| compound | symmetry | functional | average volume per atom [Å^3/atom] |
|---|---|---|---|
| NbAu | Pnma, #62 | HISS | 17 |